Hf5 Ir6 Mg1 (Immm, orthorhombic), (001) surface, film thickness 6.5 Å | HSEsol (remark: doubtful) | density of states within about 0.2 eV of the Fermi energy: 0.517 states/eV per atom
Nb1 Rh1 (P2/m, monoclinic), (001) surface, film thickness 4.5 Å | r²SCAN | density of states within about 0.2 eV of the Fermi energy: 1.228 states/eV per atom
CsCl-type DyAl | r²SCAN | density of states within about 0.2 eV of the Fermi energy: 4.365 states/eV per atom | mean magnitude of the group velocity on the Fermi surface: 0.752 10⁵ m/s | DOS spin polarization near E_F: -92.03 % | maximum local spin moment: 4.708 Bohr magnetons
Cu1 Ta1 Zn2 (P4/mmm, tetragonal) | r²SCAN | density of states within about 0.2 eV of the Fermi energy: 0.358 states/eV per atom | mean magnitude of the group velocity on the Fermi surface: 6.981 10⁵ m/s
SrCu2Sn (P63/mmc), (11-20) surface, 8.8 Å film | LDA | density of states within about 0.2 eV of the Fermi energy: 0.453 states/eV per atom
Ca1 La4 N4 (I4/m, tetragonal) | PBEsol | density of states within about 0.2 eV of the Fermi energy: 0.574 states/eV per atom
Ga3 Mg4 Pt2, film, in (100) orientation,, thickness t ≈ 14 Å (ordered-cell indices), Li substitution at the outermost Mg sites | PBEsol | density of states within about 0.2 eV of the Fermi energy: 0.388 states/eV per atom
Ca2 Cl2 Cu1 O2 (I4/mmm, tetragonal) | PBEsol | density of states within about 0.2 eV of the Fermi energy: 0.123 states/eV per atom